- c-boron nitride, Co_B defect, at the chemical-potential limit giving the lowest formation energy, Δμ(Co) = 0 eV, Δμ(B) = -1.6 eV (elemental references): r²SCAN with HSE06 band edges (remark: not checked against measurements) defect formation energy at the valence band maximum (q = +2) 3.19 eV, defect formation energy at the valence band maximum (q = +1) 3.80 eV, defect formation energy at the valence band maximum (q = 0) 5.41 eV, defect formation energy at the valence band maximum (q = -1) 8.08 eV, defect formation energy at the valence band maximum (q = -2) 14.00 eV, midgap formation energy 5.18 eV